First-principles data

Compound; Symmetry; Case; Functional; Mean C–Si distance over 3 neighbors of the defect C atom in a 64-site cell with one k-point [Å]
diamond cubic Si; Fd-3m; Al on Si's site next to interstitial C, charge -1, Cs symmetry; PBEsol at r²SCAN's lattice; 1.792